CaGe₂S₃ (P3̄m1) by GGA-PBEsol -> conduction-band effective mass 0.24 m0
Al₃In₃P₄As₂ (P3m1) by HSE -> computed Eg 1.7 eV